Formula; Symmetry; Method; Absorption cross section per unit volume of a small sphere in water from 400 to 700 nm [μm²/μm³]; Absorption cross section per unit volume of a small sphere in water from 700 to 1350 nm [μm²/μm³]
Y3Mg2Pt3; P63/mcm; r2SCAN; 23; 4.5